1. La-Pd-Au compound LaPdAu [Cmcm]: r2SCAN meta-GGA volume per atom 23.0 Å^3/atom